First-principles data

1. Ca1 Cr1 F5 (P2_1/c): r2SCAN+U effective mass of holes at 4° to the bc-plane normal 15 mₑ, hole effective mass along [010] 21 mₑ
2. Mg7 Sr6 (R-3m): r²SCAN worst-axis resistivity scaling figure of merit ρ_0 × λ 22.2 ×10⁻¹⁶ Ω m²
3. Au2 Ca1 Zn1 (R-3m): r²SCAN nearest-neighbour Au–Zn distance 2.67 Å, nearest-neighbour Ca–Au distance 3.09 Å
4. B2 Ba2 Ca1 S6 (C2/m): r²SCAN 11 component of the elastic stiffness tensor in Voigt notation 99.3 GPa, 12 component of the elastic stiffness tensor in Voigt notation 18.7 GPa, 13 component of the elastic stiffness tensor in Voigt notation 25.6 GPa, 22 component of the elastic stiffness tensor in Voigt notation 106 GPa, 23 component of the elastic stiffness tensor in Voigt notation 27.8 GPa, 33 component of the elastic stiffness tensor in Voigt notation 49.9 GPa